First-principles data

Crystal & Space group & Case & Theory & Substitutional energy [eV] \\
\hline
Mg3Sc2Ru & #123 & Cd_Mg center (next to 12 Mg), 1 in every 27 substituted & PET-OMat-S (machine-learned potential) & -0.3 \\
Ti2GaC & #160 & N_C center, 1 in every 7 substituted & PBEsol & -2.2 \\